{"formula": "MoO2", "sg": "Pnma", "xc": "harmonic phonons in HSE06 (as a correction to r2SCAN's)", "mean phonon frequency by HSE06 [cm⁻¹]": 435, "zero-point energy by HSE06 [meV per atom]": 80.9, "lowest phonon among the waves that double the cell (negative if imaginary) by HSE06 [cm⁻¹]": 79, "top of the phonon spectrum by HSE06 [cm⁻¹]": 847, "root-mean-square displacement of O along one axis at 0 K by HSE06 [Å]": 0.0494, "mean force constant of O by HSE06 [N/m]": 274}
{"formula": "ordered MgSe0.5S0.5", "sg": "P-4m2", "xc": "harmonic phonons in HSE06 (as a correction to r2SCAN's)", "mean phonon frequency by HSE06 [cm⁻¹]": 218, "zero-point energy by HSE06 [meV per atom]": 40.6, "lowest frequency by HSE06 among the waves that double the primitive cell (negative if imaginary) [cm⁻¹]": 61.3, "top of the phonon spectrum by HSE06 [cm⁻¹]": 393}
{"formula": "Li8PbO6", "sg": "R-3", "xc": "harmonic phonons in HSE06 (as a correction to r2SCAN's)", "mean phonon frequency by HSE06 [cm⁻¹]": 389, "zero-point energy by HSE06 [meV per atom]": 72.3, "lowest phonon among the waves that double the cell (negative if imaginary) by HSE06 [cm⁻¹]": 81, "top of the phonon spectrum by HSE06 [cm⁻¹]": 731, "root-mean-square displacement of Li along one axis at 0 K by HSE06 [Å]": 0.083, "mean force constant of Li by HSE06 [N/m]": 83}
{"formula": "Cu5O2(AsO4)2", "sg": "P-1", "xc": "harmonic phonons in HSE06 (with PBEsol+U's Born charges)", "mean phonon frequency by HSE06 [cm⁻¹]": 375, "zero-point energy by HSE06 [meV per atom]": 69.7, "lowest phonon among the waves that double the cell (negative if imaginary) by HSE06 [cm⁻¹]": 30, "top of the phonon spectrum by HSE06 [cm⁻¹]": 915, "root-mean-square displacement of O along one axis at 0 K by HSE06 [Å]": 0.0582, "mean force constant of O by HSE06 [N/m]": 268}
{"formula": "Sr6YRh(BO3)6", "sg": "R-3", "xc": "harmonic phonons in HSE06 (as a correction to r2SCAN's)", "mean phonon frequency by HSE06 [cm⁻¹]": 479, "zero-point energy by HSE06 [meV per atom]": 89.0, "lowest phonon among the waves that double the cell (negative if imaginary) by HSE06 [cm⁻¹]": 64, "top of the phonon spectrum by HSE06 [cm⁻¹]": 1368, "root-mean-square displacement of Sr along one axis at 0 K by HSE06 [Å]": 0.0411, "mean force constant of Sr by HSE06 [N/m]": 109.1}
{"formula": "Ga2Si2O7", "sg": "P21/c", "xc": "harmonic phonons in HSE06 (as a correction to r2SCAN's)", "mean phonon frequency by HSE06 [cm⁻¹]": 488, "zero-point energy by HSE06 [meV per atom]": 90.7, "lowest phonon among the waves that double the cell (negative if imaginary) by HSE06 [cm⁻¹]": 68, "top of the phonon spectrum by HSE06 [cm⁻¹]": 1234, "root-mean-square displacement of O along one axis at 0 K by HSE06 [Å]": 0.0548, "mean force constant of O by HSE06 [N/m]": 348}
{"formula": "CaAg2S2", "sg": "P-3m1", "xc": "harmonic phonons in HSE06 (as a correction to r2SCAN's)", "mean phonon frequency by HSE06 [cm⁻¹]": 145, "zero-point energy by HSE06 [meV per atom]": 27.0, "lowest phonon among the waves that double the cell (negative if imaginary) by HSE06 [cm⁻¹]": 43, "top of the phonon spectrum by HSE06 [cm⁻¹]": 299, "mean force constant of Ag by HSE06 [N/m]": 39.6}
{"formula": "scheelite-type SrCrO4", "xc": "harmonic phonons in HSE06 (as a correction to r2SCAN's)", "mean phonon frequency by HSE06 [cm⁻¹]": 389, "zero-point energy by HSE06 [meV per atom]": 72.4, "lowest phonon among the waves that double the cell (negative if imaginary) by HSE06 [cm⁻¹]": 63, "top of the phonon spectrum by HSE06 [cm⁻¹]": 1019, "root-mean-square displacement of O along one axis at 0 K by HSE06 [Å]": 0.0647, "mean force constant of O by HSE06 [N/m]": 272}
{"formula": "BeSnAsP", "sg": "Cc", "xc": "harmonic phonons in HSE06 (as a correction to r2SCAN's)", "mean phonon frequency by HSE06 [cm⁻¹]": 277, "zero-point energy by HSE06 [meV per atom]": 51.5, "lowest phonon among the waves that double the cell (negative if imaginary) by HSE06 [cm⁻¹]": 66, "top of the phonon spectrum by HSE06 [cm⁻¹]": 589, "root-mean-square displacement of Sn along one axis at 0 K by HSE06 [Å]": 0.0364, "mean force constant of Sn by HSE06 [N/m]": 196}
{"formula": "Lu2MoO6", "sg": "C2/c", "xc": "harmonic phonons in HSE06 (as a correction to r2SCAN's)", "mean phonon frequency by HSE06 [cm⁻¹]": 360, "zero-point energy by HSE06 [meV per atom]": 66.9, "lowest phonon among the waves that double the cell (negative if imaginary) by HSE06 [cm⁻¹]": 40, "top of the phonon spectrum by HSE06 [cm⁻¹]": 919, "root-mean-square displacement of O along one axis at 0 K by HSE06 [Å]": 0.0563, "mean force constant of O by HSE06 [N/m]": 234}
{"formula": "perovskite YVO3", "sg": "Pnma", "xc": "harmonic phonons in HSE06 (with PBEsol+U's Born charges)", "mean phonon frequency by HSE06 [cm⁻¹]": 361, "zero-point energy by HSE06 [meV per atom]": 67.2, "lowest phonon among the waves that double the cell (negative if imaginary) by HSE06 [cm⁻¹]": 79, "top of the phonon spectrum by HSE06 [cm⁻¹]": 697, "root-mean-square displacement of V along one axis at 0 K by HSE06 [Å]": 0.0358, "mean force constant of V by HSE06 [N/m]": 340}
{"formula": "Nd3FeO6", "sg": "Cmc21", "xc": "harmonic phonons in HSE06 (as a correction to r2SCAN's, with PBEsol+U's Born charges)", "mean phonon frequency by HSE06 [cm⁻¹]": 308, "zero-point energy by HSE06 [meV per atom]": 57.2, "lowest phonon among the waves that double the cell (negative if imaginary) by HSE06 [cm⁻¹]": 56, "top of the phonon spectrum by HSE06 [cm⁻¹]": 669, "mean force constant of Fe by HSE06 [N/m]": 339.7}
{"formula": "wurtsalt ZnZrN2", "xc": "harmonic phonons in HSE06 (as a correction to r2SCAN's)", "mean phonon frequency by HSE06 [cm⁻¹]": 345.3, "zero-point energy by HSE06 [meV per atom]": 64.2, "lowest phonon among the waves that double the cell (negative if imaginary) by HSE06 [cm⁻¹]": 60, "highest phonon by HSE06 [cm⁻¹]": 748}
{"formula": "zircon ScVO4", "xc": "harmonic phonons in HSE06 (as a correction to r2SCAN's)", "mean phonon frequency by HSE06 [cm⁻¹]": 405, "zero-point energy by HSE06 [meV per atom]": 75.3, "lowest phonon among the waves that double the cell (negative if imaginary) by HSE06 [cm⁻¹]": 78, "top of the phonon spectrum by HSE06 [cm⁻¹]": 1005, "mean force constant of O by HSE06 [N/m]": 258, "mean frequency of O's phonons by HSE06 [cm⁻¹]": 440}
{"formula": "SrCu2S2", "sg": "I41/amd", "xc": "harmonic phonons in HSE06 (as a correction to r2SCAN's)", "mean phonon frequency by HSE06 [cm⁻¹]": 167, "zero-point energy by HSE06 [meV per atom]": 31.0, "lowest frequency by HSE06 among the waves that double the primitive cell (negative if imaginary) [cm⁻¹]": 32.6, "top of the phonon spectrum by HSE06 [cm⁻¹]": 405}
{"formula": "calcium ferrite-type MgAl2O4", "sg": "Pnma", "xc": "harmonic phonons in HSE06 (as a correction to r2SCAN's)", "mean phonon frequency by HSE06 [cm⁻¹]": 459, "zero-point energy by HSE06 [meV per atom]": 85.4, "lowest phonon among the waves that double the cell (negative if imaginary) by HSE06 [cm⁻¹]": 90, "top of the phonon spectrum by HSE06 [cm⁻¹]": 903, "root-mean-square displacement of O along one axis at 0 K by HSE06 [Å]": 0.049, "mean force constant of O by HSE06 [N/m]": 275}
{"formula": "Mg2Ge3O8", "sg": "C2/m", "xc": "harmonic phonons in HSE06 (as a correction to r2SCAN's)", "mean phonon frequency by HSE06 [cm⁻¹]": 431, "zero-point energy by HSE06 [meV per atom]": 80.1, "lowest phonon among the waves that double the cell (negative if imaginary) by HSE06 [cm⁻¹]": 42, "top of the phonon spectrum by HSE06 [cm⁻¹]": 800, "root-mean-square displacement of O along one axis at 0 K by HSE06 [Å]": 0.0498, "mean force constant of O by HSE06 [N/m]": 273}
{"formula": "Ba3Zr2O7", "sg": "I4/mmm", "xc": "harmonic phonons in HSE06 (as a correction to r2SCAN's)", "mean phonon frequency by HSE06 [cm⁻¹]": 265.3, "zero-point energy by HSE06 [meV per atom]": 49.3, "lowest phonon among the waves that double the cell (negative if imaginary) by HSE06 [cm⁻¹]": 30, "highest phonon by HSE06 [cm⁻¹]": 792}
{"formula": "AgRhS2", "sg": "P21/m", "xc": "harmonic phonons in HSE06 (as a correction to r2SCAN's)", "mean phonon frequency by HSE06 [cm⁻¹]": 236, "zero-point energy by HSE06 [meV per atom]": 44.0, "lowest phonon among the waves that double the cell (negative if imaginary) by HSE06 [cm⁻¹]": 23, "top of the phonon spectrum by HSE06 [cm⁻¹]": 417, "mean force constant of Ag by HSE06 [N/m]": 82.5}
{"formula": "Cr2TeO6", "sg": "P42/mnm", "xc": "harmonic phonons in HSE06 (as a correction to r2SCAN's, with PBEsol+U's Born charges)", "mean phonon frequency by HSE06 [cm⁻¹]": 443, "zero-point energy by HSE06 [meV per atom]": 82.4, "lowest phonon among the waves that double the cell (negative if imaginary) by HSE06 [cm⁻¹]": 84, "top of the phonon spectrum by HSE06 [cm⁻¹]": 818, "root-mean-square displacement of O along one axis at 0 K by HSE06 [Å]": 0.0504, "mean force constant of O by HSE06 [N/m]": 281}
{"formula": "ordered CaHg0.5Zn0.5S2", "sg": "I-42m", "xc": "harmonic phonons in HSE06 (as a correction to r2SCAN's)", "mean phonon frequency by HSE06 [cm⁻¹]": 182, "zero-point energy by HSE06 [meV per atom]": 33.8, "lowest phonon among the waves that double the cell (negative if imaginary) by HSE06 [cm⁻¹]": 25, "top of the phonon spectrum by HSE06 [cm⁻¹]": 352, "root-mean-square displacement of Zn along one axis at 0 K by HSE06 [Å]": 0.0509}
{"formula": "Sr6ScGa(BO3)6", "sg": "R-3", "xc": "harmonic phonons in HSE06 (as a correction to r2SCAN's)", "mean phonon frequency by HSE06 [cm⁻¹]": 481, "zero-point energy by HSE06 [meV per atom]": 89.4, "lowest phonon among the waves that double the cell (negative if imaginary) by HSE06 [cm⁻¹]": 67, "top of the phonon spectrum by HSE06 [cm⁻¹]": 1381, "root-mean-square displacement of Sr along one axis at 0 K by HSE06 [Å]": 0.0404, "mean force constant of Sr by HSE06 [N/m]": 113.6}
{"formula": "calcite-type AlBO3", "xc": "harmonic phonons in HSE06 (as a correction to r2SCAN's)", "mean phonon frequency by HSE06 [cm⁻¹]": 618.5, "zero-point energy by HSE06 [meV per atom]": 115.0, "lowest phonon among the waves that double the cell (negative if imaginary) by HSE06 [cm⁻¹]": 198, "highest phonon by HSE06 [cm⁻¹]": 1470}
{"formula": "Ca4Nb2O9", "sg": "P-3c1", "xc": "harmonic phonons in HSE06 (as a correction to r2SCAN's)", "mean phonon frequency by HSE06 [cm⁻¹]": 347, "zero-point energy by HSE06 [meV per atom]": 64.6, "lowest phonon among the waves that double the cell (negative if imaginary) by HSE06 [cm⁻¹]": 38, "top of the phonon spectrum by HSE06 [cm⁻¹]": 781, "root-mean-square displacement of O along one axis at 0 K by HSE06 [Å]": 0.0568, "mean force constant of O by HSE06 [N/m]": 195}
{"formula": "BeGa2O4", "sg": "R-3", "xc": "harmonic phonons in HSE06 (as a correction to r2SCAN's)", "mean phonon frequency by HSE06 [cm⁻¹]": 456.6, "zero-point energy by HSE06 [meV per atom]": 84.9, "lowest phonon among the waves that double the cell (negative if imaginary) by HSE06 [cm⁻¹]": 56, "highest phonon by HSE06 [cm⁻¹]": 895}
{"formula": "ordered CaCd0.5Zn0.5S2", "sg": "I-42m", "xc": "harmonic phonons in HSE06 (as a correction to r2SCAN's)", "mean phonon frequency by HSE06 [cm⁻¹]": 187, "zero-point energy by HSE06 [meV per atom]": 34.8, "lowest phonon among the waves that double the cell (negative if imaginary) by HSE06 [cm⁻¹]": 34, "top of the phonon spectrum by HSE06 [cm⁻¹]": 353, "root-mean-square displacement of Zn along one axis at 0 K by HSE06 [Å]": 0.05054}
{"formula": "BiGaO3", "sg": "Pcca", "xc": "harmonic phonons in HSE06 (as a correction to r2SCAN's)", "mean phonon frequency by HSE06 [cm⁻¹]": 320, "zero-point energy by HSE06 [meV per atom]": 59.6, "lowest phonon among the waves that double the cell (negative if imaginary) by HSE06 [cm⁻¹]": 6, "top of the phonon spectrum by HSE06 [cm⁻¹]": 750, "mean force constant of O by HSE06 [N/m]": 200, "mean frequency of O's phonons by HSE06 [cm⁻¹]": 416}
{"formula": "Mg6SiO8", "sg": "Fm-3m", "xc": "harmonic phonons in HSE06 (as a correction to r2SCAN's)", "mean phonon frequency by HSE06 [cm⁻¹]": 437, "zero-point energy by HSE06 [meV per atom]": 81.2, "lowest frequency by HSE06 among the waves that double the primitive cell (negative if imaginary) [cm⁻¹]": 152.4, "top of the phonon spectrum by HSE06 [cm⁻¹]": 810}
{"formula": "VO", "sg": "Pmmn", "xc": "harmonic phonons in HSE06 (as a correction to r2SCAN's, with PBEsol+U's Born charges)", "mean phonon frequency by HSE06 [cm⁻¹]": 350, "zero-point energy by HSE06 [meV per atom]": 65.1, "lowest phonon among the waves that double the cell (negative if imaginary) by HSE06 [cm⁻¹]": 137, "top of the phonon spectrum by HSE06 [cm⁻¹]": 621, "root-mean-square displacement of O along one axis at 0 K by HSE06 [Å]": 0.0515, "mean force constant of O by HSE06 [N/m]": 190}
{"formula": "LiMgFeO3", "sg": "Imm2", "xc": "harmonic phonons in HSE06 (as a correction to r2SCAN's, with PBEsol+U's Born charges)", "mean phonon frequency by HSE06 [cm⁻¹]": 376, "zero-point energy by HSE06 [meV per atom]": 69.9, "lowest phonon among the waves that double the cell (negative if imaginary) by HSE06 [cm⁻¹]": 103, "top of the phonon spectrum by HSE06 [cm⁻¹]": 669, "root-mean-square displacement of Mg along one axis at 0 K by HSE06 [Å]": 0.0475, "mean force constant of Mg by HSE06 [N/m]": 191.8}
{"formula": "tialite (Al2TiO5)", "xc": "harmonic phonons in HSE06 (as a correction to r2SCAN's)", "mean phonon frequency by HSE06 [cm⁻¹]": 459.3, "zero-point energy by HSE06 [meV per atom]": 85.4, "lowest phonon among the waves that double the cell (negative if imaginary) by HSE06 [cm⁻¹]": 87, "highest phonon by HSE06 [cm⁻¹]": 964}
{"formula": "Na3CaFeO4", "sg": "P-1", "xc": "harmonic phonons in HSE06 (as a correction to r2SCAN's, with PBEsol+U's Born charges)", "mean phonon frequency by HSE06 [cm⁻¹]": 284, "zero-point energy by HSE06 [meV per atom]": 52.8, "lowest phonon among the waves that double the cell (negative if imaginary) by HSE06 [cm⁻¹]": 50, "top of the phonon spectrum by HSE06 [cm⁻¹]": 688, "mean force constant of Fe by HSE06 [N/m]": 345.6}